non-crystalline InGaZnO$_4$ formed by cooling at 270 kelvin per picosecond, O atom (bonded to 1 Ga and 3 Zn; 2.95 Å from the defect) at an O vacancy holding one H (charge +1; as H on metal; the missing O was bonded to 1 In, 1 Ga and 2 Zn; nearest metals Zn at 1.6 Å, In at 2.2 Å, Zn at 2.6 Å, Ga at 3.1 Å and In at 3.4 Å); r²SCAN (remark: such values missed their lab check; a learned potential made the glass; includes a lasting rearrangement of the glass; the sign means little, as η is near 1); quadrupole coupling C_Q of ¹⁷O: 3.19 MHz; field-gradient asymmetry η: 0.98